Computed values

When Sc2SeS2 (Immm, #71) is calculated with DFT (r2SCAN), the energy above the convex hull is 13 meV/atom, the cohesive energy is 5.41 eV atom⁻¹ and the density is 3.39 g/cm³.
We ran hybrid DFT (HSE06) on a vacant C site (VC) in Mg2B24C (P-4n2, #118) and found that its double donor level (2+/+) above E_v is 0.85 eV, its double donor level (2+/+) below E_c is 2.54 eV, its transition level (3−/4−) above E_v is 3.22 eV and its transition level (3−/4−) below E_c is 0.17 eV.
When a Ge dopant on an Al site (GeAl) in intermetallic TiFeRhAl (F-43m, #216) is calculated with r2SCAN with HSE06 band edges, the donor level (+/0) above E_v is 1.29 eV and the donor ionization energy (+/0) is 0.00 eV.
When interstitial Zn (Zn_i) in zinc tin oxide Zn2SnO4 (P4_122, #91) is calculated with r2SCAN with HSE06 band edges (remark: further charges may be stable), the double donor level (2+/+) above E_v is 3.15 eV, the double donor level (2+/+) below E_c is 0.11 eV, the donor level (+/0) above E_v is 3.23 eV and the donor ionization energy (+/0) is 0.03 eV.
We ran DFT (r2SCAN) on the (0001) face of intermetallic CaCu5 (P6/mmm, #191) (terminated by CaCu2 over 3 Cu and, on the other side, terminated by 3 Cu over CaCu2) and found that its average surface formation energy is 1.43 J/m^2 and its average of the principal surface stresses (mean of both faces, tension positive) is 0.8 N/m.
We ran hybrid DFT (HSE06) on the random-alloy phase of InAlO3 (R-3c, #167) and found that its computed E_g is 4.12 eV.
When Te on Bi's site in tetradymite (Bi2Te2S) (R-3m) (in the growth that favours it most) is calculated with r2SCAN+rVV10 with HSE06 band edges (remark: further charges may be stable), the formation energy (charge +1, Fermi level at VBM) is 0.10 eV and the formation energy (charge -1, Fermi level at VBM) is 1.71 eV.
When a neutral vacant Mo site (VMo) in 2H-MoSe2 (Mo-rich growth conditions) is calculated with r2SCAN+rVV10, the formation energy of the unrelaxed defect is 6.21 eV and the change in net magnetisation is 4 μB.
When a defect pair of an O dopant on a N site and an O dopant on a N site (ON–ON) in β-Si3N4 is calculated with DFT (r2SCAN) (remark: the host may rearrange around O_N–O_N(-2)), the transition level (0/2−) above E_v is 3.61 eV.
We ran r2SCAN with HSE06 band edges on Cu vacancy in CuMgVO4 (Cmcm) (remark: further charges may be stable) and found that its acceptor ionization energy (0/−) is 0.54 eV and its acceptor level (0/−) below E_c is 2.10 eV.
We ran r2SCAN+rVV10 on intermetallic Sr2NiPd (R3m, #160) and found that its E_form is -0.25 eV atom⁻¹.
We ran hybrid DFT (HSE06) on the (101) surface of Rb2AgCl3 (Pnma) (ending in Ag over 2 Cl, from the bulk band edges) and found that its ionization energy is 6.95 eV.
When a Hg-on-Zn antisite defect (HgZn) in ordered Hg0.5Zn0.5S (P-4m2, #115) (in the growth regime where the defect forms most readily) is calculated with r2SCAN with HSE06 band edges, the formation energy for E_F in the middle of the band gap is 0.09 eV.
We ran DFT (r2SCAN) on the (11-20) face of ordered Mg0.125Zn0.875O (P3m1, #156) (terminated by Zn4O4 over MgZn3O4 and, on the other side, terminated by MgZn3O4 over Zn4O4) and found that its average surface formation energy is 1.21 J/m^2 and its average of the principal surface stresses (mean of both faces, tension positive) is -0.6 N/m.
We ran r2SCAN+rVV10 with HSE06 band edges on N on Se's site in skippenite (Bi2TeSe2) (R-3m) (in the growth that favours it most) and found that its formation energy for E_F in the middle of the band gap is 2.93 eV.
We ran r2SCAN+rVV10 on the barium ruthenium rhodium germanide Ba2RuRhGe2 (P-4m2, #115) and found that its mean atomic volume is 25.9 Å³ per atom.